rutile tin dioxide, Ba-for-Sn substitution (BaSn) / G0W0@r2SCAN + r2SCAN relaxation energies (remark: the host's gap may be too narrow; the carriers probably lie mostly on the host's atoms; a doubtful quasiparticle; not converged with the cell's size; not checked against measurements) / acceptor ionization energy (0/−1) 1.01 eV
alpha-gallium oxide in R-3c, #167, Mo-for-Ga substitution (MoGa), charge +3, no free-carrier scattering, averaged over directions / HSE06 (partly with r2SCAN force constants) + T-matrix and Boltzmann transport (remark: the same calculation in r2SCAN missed its lab check on dopants that give free carriers; the defect's scattering is probably a little low; the change in the bonds probably reaches beyond the atoms calculated) / critical defect density nc for a 10% loss of lattice thermal conductivity (LTC) at 300 K 5.2e+19 cm⁻³ / critical defect density nc for a 50% loss of lattice thermal conductivity (LTC) at 300 K 8.9e+20 cm⁻³
PZT 50/50 in R3m, #160, Cu-for-Pb substitution (CuPb), on the 3a site with 9 O neighbours at a mean 2.77 Å / r2SCAN meta-GGA (remark: the spin is unsure; a lower state may be missing) / number of unpaired electrons per defect of charge -3 0.0
the reaction Cu(CF3C(O)CC(CF3)O)* → Cu* + CF3C(O)CC(CF3)O* on Al-terminated θ-CuAl2(001) / r2SCAN+rVV10//rev-vdW-DF2 (remark: this method puts whole depositions too far uphill; the surface itself rearranges) / surface reaction energy ΔE, each adsorbate in its own cell -0.35 eV